First-principles data

Within PET-MAD-S 1.6+D3(BJ) (machine-learned potential), Cd3STe3Zn (P3m1) (remark: without LO-TO splitting) is found to have a highest zone-center phonon of 273 cm⁻¹.

KMg4Sb3 (R-3m) was studied in LAK (remark: doubtful: it includes the strain energy of another functional's geometry), where its formation energy equals -0.5 eV per atom.

Within PBEsol on HSE06 bands+SOC, B3 BeS is found to have a hole mobility at 300 K (mean over directions) of 154.0 cm²/(V s).

Within PET-OMAD-S (machine-learned potential), Cd2S3Te2Zn3 (R3m) is found to have a formation energy of -0.5 eV per atom.

Within HSE06+BSE, Ag2CaCl6Pb (R3) is found to have a binding energy of the lowest direct exciton of 1.001 eV and a refractive index at 589 nm with excitons of 2.025.

Within optPBE-vdW, N6Nb3Ta2V (P-6m2) is found to have a volume of 11 Å³ per atom.

Rb (I4/mmm) was studied in PBEsol, where its bulk modulus equals 3 GPa. Experiment gives Rb (Im-3m) a bulk modulus of 3.06 GPa.

Within PBEsol+SOC, NbV3Au4 (I4/mmm) (remark: doubtful: it includes the strain energy of another functional's geometry) is found to have an energy of mixing from NbAu and VAu in the P4/mmm structure of 51.52 meV/atom.

YbNi4Cd (F-43m) (-1% biaxial strain in the (111) plane) was studied in HSE06, where its density of states within about 0.2 eV of the Fermi level equals 0.549 states/eV per atom, its energy relative to the unstrained cell equals 1.909 meV/atom and its mean in-plane stress, positive in tension equals -2.297 GPa.

RhZnZr (P4/nmm) was studied in r2SCAN, where its lattice constant a equals 3.261 Å, its lattice constant c equals 9.247 Å, its density equals 8.767 g/cm³, its mean distance to the nearest neighbour equals 2.693 Å and its mean distance from Zn to its 14 nearest neighbours equals 2.860 Å.

SrRuIrGa2 (I-4m2) was studied in HSE06, where its formation energy equals -0.4 eV per atom.

Ba2FeO6Zr (Fm-3m) was studied in r2SCAN (remark: without LO-TO splitting), where its highest zone-center phonon equals 717 cm⁻¹.

Within PET-OMat-S (machine-learned potential), ordered Al0.5Ga0.5Pt (I4/mmm) (remark: without LO-TO splitting) is found to have a highest zone-center phonon of 241 cm⁻¹.

Within BEEF-vdW, AlAsGa3N3 (Cm) is found to have a volume of 14 Å³ per atom.

CrB-type YSi (Cmcm) (-0.8% uniaxial strain along [100]) was studied in r2SCAN, where its lowest optical phonon at the zone centre (negative if imaginary) equals 154.2 cm⁻¹.

Within PBEsol, AgAl2CuTe4 (I-4) is found to have a volume of 28 Å³ per atom.